Co3PtPdNi (Pmm2); PET-OMat-S (machine-learned potential); lowest optical phonon at the zone centre (negative if imaginary): 77.58 cm⁻¹